* orthorhombic BeInAsTe (Pmn2₁): r²SCAN+rVV10 calculated bandgap energy 1.61 eV
* rhombohedral HgHfO₃ (R-3c): hybrid DFT (HSE06) calculated bandgap energy 2.84 eV
* tetragonal Cs₂SbBrCl₅ (P4/mmm): HSEsol calculated bandgap energy 0.84 eV
* tetragonal MnAlSi (I4mm): DFT (r2SCAN) calculated bandgap energy 0.87 eV